DFT results

Task: estimate the r2SCAN+rVV10 result for Ba2N (P-3m1, #164).
Answer: unscreened Drude plasma frequency ħω_p 2.16 eV, lowest principal unscreened plasma frequency 0.95 eV, energy of the lowest plasmon mode 7.97 eV, interband absorption edge 0.41 eV, α_s (opaque sample) 73 % and visible light transmittance of a 10 nm film 55 %

Q: What does r2SCAN+rVV10 give for CaLaY2Se4 (P2/m, #10)?
A: The unscreened Drude plasma frequency ħω_p is 4.48 eV, the lowest principal unscreened plasma frequency is 4.24 eV, the energy of the lowest plasmon mode is 2.37 eV, the width of the transparency window above the plasmon is 0.00 eV, the negative of the ratio of the real to the imaginary part of the permittivity at 633 nm is 0.72 and the α_s (opaque sample) is 43 %.

Task: estimate the r2SCAN result for Ag3Zn13 (Amm2).
Answer: unscreened Drude plasma frequency ħω_p 7.91 eV, lowest principal unscreened plasma frequency 7.68 eV, energy of the lowest plasmon mode 11.16 eV, negative of the ratio of the real to the imaginary part of the permittivity at 633 nm 2.3, α_s (opaque sample) 13 % and visible light transmittance of a 10 nm film 19 %

Q: What does r2SCAN give for Y5Ge4 (Cmce)?
A: The unscreened Drude plasma frequency ħω_p is 2.19 eV, the lowest principal unscreened plasma frequency is 0.72 eV, the energy of the lowest plasmon mode is 14.85 eV, the α_s (opaque sample) is 53 %, the visible light transmittance of a 10 nm film is 32 % and the spectral extent of optical hyperbolicity is 0.00 eV.